crystal & symmetry & method & theoretical direct gap E$_g$^dir [eV] \\
\hline
ZrIBr & P2$_1$/m & HSE06 & 0.71 \\
NaSbB6O12 & P-3 & HSE06 & 6.77 \\
NbO$_2$(ClO$_2$) & P2$_1$ & HSE06 & 3.19 \\
α-Li$_3$AlF$_6$ & - & HSE06 & 10.80 \\